| Compound | Symmetry | Case | Theory | Shortest S-W distance [Å] | Distance of S from the nearest ideal W site [Å] | Length of S's hop [Å] |
|---|---|---|---|---|---|---|
| tungsten (W) | Im-3m, cubic | S$_{\mathrm{i}}$ diffusion, at the highest-energy saddle point for 3D diffusion, S coordinated by 6 W | r2SCAN | 2.12 | 1.65 | 0.76 |